At the r2SCAN+U level, tetragonal Sr2NiRuO6 (space group P4/mnc) shows an average atomic basin volume of strontium from Bader analysis of 15.6 Å³, an average atomic basin volume of nickel from Bader analysis of 8.1 Å³, an average atomic basin volume of ruthenium from Bader analysis of 9.0 Å³ and an average atomic basin volume of oxygen from Bader analysis of 12.0 Å³.
At the r2SCAN+rVV10 level, Mg2SnCl6 (space group P-31m) shows an average atomic basin volume of magnesium from Bader analysis of 5.5 Å³, an average atomic basin volume of tin from Bader analysis of 22.4 Å³ and an average atomic basin volume of chlorine from Bader analysis of 30.8 Å³.